hydroxylated (101) surface of α-cristobalite SiO2, 4.9 OH nm⁻², all single silanols, reaction O-Mg(C5H5)* + H2O + H2O → O-Mg(OH)* + CpH + H2O (co-reactant's ligand exchange; following O-H* + MgCp2 → O-Mg(C5H5)* + CpH; the grafted Mg is bonded to one O and one OH of the surface), in-plane supercell area 1.63 nm²; r2SCAN+rVV10; zero-point energy correction to the activation energy from the adsorbed state -0.12 eV; ΔZPE of the transition state relative to the separated reactants 0.08 eV; zero-point correction to the co-adsorption energy of both molecules before reaction 0.20 eV; difference in zero-point energy between the separated products and the separated reactants (products minus reactants) 0.03 eV
amorphous InGaZnO4 of low density (5.24 g/cm³), H atom (neighbours Zn at 1.68 Å (which has 4 O), Zn at 1.75 Å (3 O); nearest O at 2.50 and 2.62 Å) at interstitial H (charge -1; as H on metal; nearest metals Zn at 1.7 Å, Zn at 1.8 Å, Zn at 2.9 Å, In at 3.0 Å and Ga at 3.6 Å); r2SCAN (remark: such values missed their lab check, which had only other elements; a learned potential made the glass; usually not the lowest form at this charge; includes a lasting rearrangement of the glass); ²H quadrupolar coupling constant (C_Q) -0.037 MHz; EFG tensor asymmetry 0.67